Calculations on stannite-type Cu2HgSnS4 ((001) biaxial strain, ε = -0.75%) with DFT (r2SCAN) yield a frequency of the lowest Γ-point optical mode (negative values denote imaginary frequencies) of 44.44 cm-1.